DFT results

an O vacancy with added N near the interface of amorphous Al2O3 on amorphous InGaZnO4, 0.7 Å into the amorphous InGaZnO4 from interface 2 | TASK (remark: one site in one model; the glass itself may hold the carrier; the same calculation in HSE06 missed its lab check) | transition level above valence band of amorphous InGaZnO4 (+1/0) 0.95 eV | transition level above valence band of amorphous InGaZnO4 (0/-1) 1.62 eV
an O vacancy near the interface of amorphous SiO2 on amorphous InGaZnO4 (model 2), 0.5 Å into the amorphous InGaZnO4 from interface 1, at a site bonded to 1 In + 1 Si + 1 Zn | TASK (remark: one site in one model; a metastable level in HSE06; the glass itself may hold the carrier; includes a wider rearrangement of the stack; not converged with the cell's size; the same calculation in HSE06 missed its lab check) | transition level above valence band of amorphous InGaZnO4 (+1/0) 1.70 eV
oxygen vacancy with incorporated hydrogen near the interface between amorphous HfO2 and the amorphous InGaZnO4 beneath it, 1.0 Å into the amorphous InGaZnO4 from interface 1 | HISS (remark: one site in one model; one charge is only metastable; the glass itself may hold the carrier; the passivant doesn't stay bonded at the defect; includes a wider rearrangement of the stack; its depth differs with its charge; the same calculation in HSE06 missed its lab check) | transition level above valence band of amorphous InGaZnO4 (+3/+1) 3.93 eV | transition level above valence band of amorphous InGaZnO4 (+1/-1) 4.32 eV